GGA-PBEsol predicts that monoclinic VNbIn₂O₈ [P2] has a shear modulus (Hill average) of 56.10 GPa, a Young's modulus (Hill average) of 151.7 GPa, a highest zone-centre vibration of the computed cell of 798.7 cm⁻¹, a Poisson's ratio (Hill average) of 0.352, a longitudinal speed of sound in a polycrystal of 6.391 km/s and a transverse speed of sound in a polycrystal of 3.053 km/s.

r²SCAN gives Ta3Sb2 [R-3m] (on the lattice of Sc3Sb2) (remark: without LO-TO splitting) a highest zone-center phonon frequency of 163 cm⁻¹.

GGA-PBEsol predicts that monoclinic BaGeAs₂O₈ [C2/m] (-3% isotropic strain within the (001) plane) has an energy relative to the unstrained cell of 14.59 meV/atom and a mean in-plane stress, positive in tension of -5.796 GPa.

GGA-PBEsol predicts that rhombohedral AlInPdBa [R3m] has a resistivity at 300 K of 53.7 μΩ cm.

r²SCAN gives monoclinic Fe₂InCu₃S₆ [C2] (remark: not the ground state) a net magnetic moment of 0.74 μB per atom.

rVV10 predicts that trigonal VZrSe₃Te [P3m1] has an elastic constant C13 of 13.71 GPa, an elastic constant C33 of 43.95 GPa, an elastic constant C44 of 12.76 GPa, a largest spin moment on one atom of 1.274 μB and a Poisson's ratio (Hill average) of 0.271.

GGA-PBEsol predicts that γ-tungsten trioxide (under uniaxial strain of +3% in the [010] direction) (remark: doubtful: the cells may differ in a second way, such as a distortion that only some of them made, so their differences needn't come from the stated change) has a calculated band gap of 1.33 eV. As measured, unstrained WO3 (P21/c) has a band gap of 2.7 eV (indirect).

PET-MAD-S 1.6+D3(BJ) (machine-learned potential) predicts that rhombohedral AlInMgO₄ [R3m] (under uniaxial strain of +3% in the [0001] direction) has a volume of 11.2 Å³ per atom.

GGA-PBEsol predicts that orthorhombic aluminum vanadate [Cmcm] has a bulk modulus of 114 GPa.

GGA-PBEsol predicts that cubic PdRhV₆ [Pm3̄] has a lowest optical phonon at the zone centre (negative if imaginary) of 122.0 cm⁻¹, an electron-phonon coupling constant λ of 0.849 and an electrons' mean free path at 300 K of 1.846 nm.

r2SCAN+D3(BJ) gives WC-type niobium nitride (-3% uniaxial deformation along [112̄0], cell otherwise fixed) a calculated band gap of 0.00 eV. Experiment gives unstrained NbN (δ, cubic, Fm-3m) a band gap of 0 eV (a metal, no gap).

HSE06+BSE gives BeO [F-43m] a binding energy of the lowest direct exciton of 0.630 eV, an energy of the lowest bright exciton of 8.823 eV and a refractive index at 589 nm with excitons of 1.822. Experimentally, BeO (hexagonal, P63mc) has a refractive index of 1.719 (293 K). Experimentally, BeO (wurtzite, P63mc) has an exciton binding energy of 175 meV.

HSE gives monoclinic ZnMg₂C₃N₆ [C2/m] (at 16 gigapascals) (remark: without LO-TO splitting) a highest zone-center phonon frequency of 2228 cm⁻¹.

SCAN gives chalcopyrite MgSiAs2 [I-42d] (+5.4% shear strain between [001] and [100]) an energy relative to the unstrained cell of 10.16 meV/atom and a shear stress of 2.596 GPa.

PBEsol+D3 predicts that cubic Ag₃SO₄F [P4̄3m] has a calculated band gap of 0.65 eV.

HSE gives tetragonal ordered Mg₀.₅Zn₀.₅O [P4/mmm] (+1% uniaxial deformation along [110], cell otherwise fixed) a calculated band gap of 3.37 eV. When Mg0.5Zn0.5O (alloy) is measured, the band gap is 4.5 eV (film).

SG4 gives rhombohedral SnGe₃S₂Se₂ [R3m] (-1.5% isotropic strain within the (0001) plane) a volume of 20.9 Å³ per atom.

HSE gives tetragonal SnTiZr [P4/nmm] (remark: doubtful: it includes the strain energy of another functional's geometry) a formation energy of -0.51 eV per atom.

HSE predicts that cubic IrGe₂ [Fm3̄m] (remark: doubtful: it includes the strain energy of another functional's geometry) has a formation energy of -0.29 eV per atom.

DFT-LDA predicts that rhombohedral zirconium ditelluride [R3̄m] has a density of states within about 0.2 eV of the Fermi level of 0.308 states/eV per atom and a mean Fermi velocity of 4.555 10⁵ m/s.

GGA-PBEsol predicts that CaBi2O6 [P-31m] (+0.5% biaxial strain in the (0001) plane) has an energy relative to the unstrained cell of 0.510 meV/atom and a mean in-plane stress, positive in tension of 1.105 GPa.

r2SCAN+rVV10 gives orthorhombic PtIrSr₂N₂ [Pmmm] a volume of 18.6 Å³ per atom.

r²SCAN predicts that tetragonal ordered AlP₀.₅As₀.₅ [I4̄2d] (remark: doubtful) has a mean electron effective mass of 0.32 electron masses.

r²SCAN predicts that monoclinic AuPd₂Lu [C2/m] has a lattice constant a of 5.881 Å, a lattice constant b of 5.879 Å, a lattice constant c of 3.974 Å, a density of 14.14 g/cm³, a mean distance to the nearest neighbour of 2.875 Å and a mean distance from Au to its 12 nearest neighbours of 2.897 Å.